We ran DFT-r2SCAN on ordered Ga0.5Al0.5N [C2/m, #12] and found that its shortest Ga–X distance (X any atom) is 1.919 Å.